ordered Ge0.75Si0.25 (P3m1, No. 156), sheared by +4.5% between the [0001] and [11-20] axes
functional: DFT (PBEsol)
remark: without LO-TO splitting
highest-frequency Γ mode without LO–TO splitting: 395 cm⁻¹